Simulation summary

DFT-PBEsol gives AuZn5 (Amm2) (remark: doubtful: two programs disagree under PBEsol) a n at 193 nm of 0.496.
DFT-PBEsol gives YAlO2S (P4mm, tetragonal) a n at 193 nm of 2.642, an extinction coefficient k at 193 nm of 1.238, an orientationally averaged refractive index in the long-wavelength limit of 2.161 and a signed birefringence (n_ε − n_ω) of -0.014.
DFT-r2SCAN predicts that YAsTe (Pnma) has a n at 193 nm of 1.418 and an extinction coefficient k at 193 nm of 2.209.
DFT-PBEsol gives Cs2PtF5 (P4/mmm, tetragonal) (at the lattice parameters of Fr2PtF5) a n at 193 nm of 2.503 and an extinction coefficient k at 193 nm of 0.437.
DFT-PBEsol predicts that PNbO4 (C2/c, monoclinic) has a n at 193 nm of 1.851, an extinction coefficient k at 193 nm of 1.621 and an orientationally averaged refractive index in the long-wavelength limit of 2.349.
DFT (LDA) gives Mg2Y3 (P4/mmm) (remark: doubtful) a n at 193 nm of 1.190.
DFT-PBEsol predicts that PbN3Br (P21/m) has a n at 193 nm of 1.411, an extinction coefficient k at 193 nm of 1.720 and an orientationally averaged refractive index in the long-wavelength limit of 2.442.
DFT-r2SCAN gives YMn2O6 (P-31m, trigonal) a n at 193 nm of 1.421.
DFT-PBEsol predicts that SbScO3 (R3m, rhombohedral) has a n at 193 nm of 1.834, an extinction coefficient k at 193 nm of 1.502, an orientationally averaged refractive index in the long-wavelength limit of 2.207 and a signed birefringence (n_ε − n_ω) of -0.132.
DFT-HSE06 predicts that cesium germanium bromide (P4/mmm, tetragonal) has a n at 193 nm of 1.525 and an extinction coefficient k at 193 nm of 0.532.
WC predicts that HgPbSe (P4/nmm, tetragonal) has a n at 193 nm of 0.743 and an extinction coefficient k at 193 nm of 1.446.
DFT-r2SCAN predicts that MgHg5SeTe5 (P3m1) (-2.25% uniaxial strain along [1-100]) has a n at 193 nm of 1.686 and an extinction coefficient k at 193 nm of 2.087.
DFT-PBEsol predicts that K2CaPbI6 (Fm-3m, cubic) has a n at 193 nm of 1.427, an extinction coefficient k at 193 nm of 1.446, an orientationally averaged refractive index in the long-wavelength limit of 2.003 and a signed birefringence (n_ε − n_ω) of 0.000.
DFT-HSE06 predicts that Cs4Ge2Cl4IBr3 (Amm2, orthorhombic) has a n at 193 nm of 1.598.
DFT-PBEsol predicts that CdPbSeTe (P4/nmm, tetragonal) (under 1 GPa) has a n at 193 nm of 1.266 and an extinction coefficient k at 193 nm of 1.728.
DFT-r2SCAN gives In3Ga3AsSb5 (Pmm2, orthorhombic) (remark: doubtful) a n at 193 nm of 0.638.
DFT-r2SCAN predicts that rhombohedral vanadium sesquioxide (+1% equibiaxial strain in (11-20)) has a n at 193 nm of 2.676.
DFT-PBEsol gives BaMg2Ag4 (I4/mmm, tetragonal) (remark: doubtful) a n at 193 nm of 0.859.
DFT-HSE06 gives Tl2Al2Se3S (Pm, monoclinic) (remark: doubtful) a n at 193 nm of 2.124.
OFR2 predicts that silicon-V (relaxed from Cmcm) has a n at 193 nm of 0.471 and an extinction coefficient k at 193 nm of 2.767. When Si (Fd-3m) is measured, the refractive index is 3.44 (infrared).
DFT-r2SCAN predicts that Ca2AuO2I (R-3m) (+1.5% biaxial strain in the (10-10) plane) (remark: doubtful: the k-mesh, or the interpolation on it, may be too coarse) has a n at 193 nm of 2.249 and an extinction coefficient k at 193 nm of 1.275.
DFT-PBEsol predicts that AgP3O8 (C2/m, monoclinic) has a n at 193 nm of 2.121, an extinction coefficient k at 193 nm of 0.318 and an orientationally averaged refractive index in the long-wavelength limit of 1.723.
MGGAC predicts that Pt4CuAl5 (P4/mmm, tetragonal) has a n at 193 nm of 1.896 and an extinction coefficient k at 193 nm of 1.680.
DFT-PBEsol predicts that Sr2Pt4Si3 (I-4m2, tetragonal) has a n at 193 nm of 1.518 and an extinction coefficient k at 193 nm of 1.543.